Computed values

| Formula | Symmetry | Case | Functional | Remark | Result |
|---|---|---|---|---|---|
| CoCu2S3 | Pmmn | +0.5% uniaxial strain along [001] | PET-MAD-S 1.6 (machine-learned potential) | - | strain energy 0.013 meV per atom; applied uniaxial stress (σ > 0 for tension) 0.091 GPa |
| wurtzite InAs | P63mc | -0.8% biaxial strain in the (10-10) plane | LDA | - | strain energy 1.220 meV per atom; mean in-plane stress (negative in compression) -0.885 GPa |
| AgCa2Ga4Pd3 | P-4m2 | +1% biaxial strain in the (001) plane, other dimensions held | PBEsol | doubtful | strain energy 1.689 meV per atom |
| Fe2PtPd4Ni5 | Pm | +2.25% biaxial strain in the (001) plane | MACE-MPA-0 (machine-learned potential) | - | strain energy 11.83 meV per atom; mean in-plane stress (negative in compression) 6.234 GPa |
| O5SW2 | P4mm | +3.6% shear strain between [001] and [110] | TM | doubtful: it relaxed to a cell whose proportions differ from the given one's by over 8% | strain energy 0.072 meV per atom; σ_shear 0.225 GPa |
| beta-quartz-type aluminum phosphate | - | -1% biaxial strain in the (0001) plane | PBEsol | - | strain energy 1.110 meV per atom; mean in-plane stress (negative in compression) -1.137 GPa |
| AuBr4Cl2Cs2Cu | I4/mmm | -1% uniaxial strain along [100] | PBEsol | - | strain energy 0.207 meV per atom; applied uniaxial stress (σ > 0 for tension) -0.202 GPa |
| B2Nb3 | P4/mbm | +2.4% biaxial strain in the (001) plane | MACE-MPA-0 (machine-learned potential) | - | strain energy 23.39 meV per atom; mean in-plane stress (negative in compression) 11.71 GPa |
| Nb4Ru5Ta | P2/m | +2.4% uniaxial strain along [001] | PBEsol | doubtful | strain energy 6.351 meV per atom |
| TaNi7 | Fm-3m | -3% uniaxial strain along [110] | SevenNet-0 (machine-learned potential) | - | strain energy 6.623 meV per atom; applied uniaxial stress (σ > 0 for tension) -6.618 GPa |
| cinnabar (mercury sulfide) | P3_221 | +1.5% biaxial strain in the (11-20) plane | LDA | - | strain energy 2.986 meV per atom; mean in-plane stress (negative in compression) 1.478 GPa |
| CPbY3 | Pm-3m | -1.6% biaxial strain in the (110) plane | PET-MAD-S 1.6 (machine-learned potential) | - | strain energy 6.881 meV per atom; mean in-plane stress (negative in compression) -2.953 GPa |
| AlN4Sc2Y | C2/m | -1% biaxial strain in the (010) plane | MACE-MPA-0 (machine-learned potential) | - | strain energy 2.991 meV per atom; mean in-plane stress (negative in compression) -4.196 GPa |
| rock-salt YN | Fm-3m | +1.6% biaxial strain in the (110) plane | SOGGA | - | strain energy 8.310 meV per atom; mean in-plane stress (negative in compression) 5.864 GPa |
| NiRu7 | P-6m2 | -1% biaxial strain in the (10-10) plane | GFN1-xTB (tight binding) | - | strain energy 2.720 meV per atom; mean in-plane stress (negative in compression) -3.804 GPa |
| Cu3Mo13 | Amm2 | +1.5% shear strain between [100] and [001] | EAM (force field) | - | strain energy 1.084 meV per atom; σ_shear 1.516 GPa |